According to LDA, In5GaAs3P3 in Pm has a density of 5.285 g/cm3, a mean distance to the closest neighbouring atom of 2.496 Å, a lattice parameter a of 7.180 Å, a lattice constant b of 4.147 Å, a cell length c of 10.15 Å and a conventional unit cell angle β of 90.15 deg.
According to GGA-PBEsol, Na3 O1 S2 in P3 has a density of 2.166 g/cm3, a mean distance to the closest neighbouring atom of 2.079 Å, a lattice parameter a of 7.273 Å, a cell length c of 4.990 Å, a mean nearest-neighbour distance of O of 1.699 Å and a mean nearest-neighbour distance of S of 1.913 Å.
According to GGA-PBE, C3 Ge1 Si4 in P-43m has a density of 3.542 g/cm3, a mean distance to the closest neighbouring atom of 2.009 Å, a lattice parameter a of 4.697 Å, a mean interatomic distance between carbon and its 4 nearest neighbouring atoms of 1.979 Å and a mean interatomic distance between germanium and its 4 nearest neighbouring atoms of 2.222 Å.
According to GGA-PBEsol, ordered PbTe0.75Se0.25 in Pm-3m has a density of 8.369 g/cm3, a mean distance to the closest neighbouring atom of 3.175 Å, a lattice parameter a of 6.350 Å, a mean interatomic distance between selenium and its 6 nearest neighbouring atoms of 3.175 Å and a mean interatomic distance between tellurium and its 6 nearest neighbouring atoms of 3.175 Å.
According to GGA-PBE, Al2 Ga1 O6 Sc1 in R3 has a density of 4.452 g/cm3, a mean distance to the closest neighbouring atom of 1.928 Å, a lattice parameter a of 5.032 Å, a cell length c of 13.50 Å, a mean interatomic distance between aluminum and its 6 nearest neighbouring atoms of 1.955 Å and a mean interatomic distance between scandium and its 6 nearest neighbouring atoms of 2.120 Å.
According to GGA-PBEsol, Rb4PdPtC4 in C2/m has a density of 4.457 g/cm3, a mean distance to the closest neighbouring atom of 2.153 Å, a lattice parameter a of 13.94 Å, a lattice constant b of 5.341 Å, a cell length c of 9.249 Å and a conventional unit cell angle β of 131.6 deg.
At the GGA-PBE level, Hf3ZrN4 in Pm-3m shows a density of 11.97 g/cm3, a mean distance to the closest neighbouring atom of 2.279 Å, a lattice parameter a of 4.558 Å, a mean interatomic distance between hafnium and its 6 nearest neighbouring atoms of 2.279 Å and a mean interatomic distance between zirconium and its 6 nearest neighbouring atoms of 2.279 Å.
At the GGA-PBEsol level, Al1 Ga1 In2 N6 Sc2 in Cm shows a density of 5.173 g/cm3, a mean distance to the closest neighbouring atom of 1.996 Å, a lattice parameter a of 12.20 Å, a lattice constant b of 3.395 Å, a cell length c of 7.950 Å and a conventional unit cell angle β of 102.8 deg.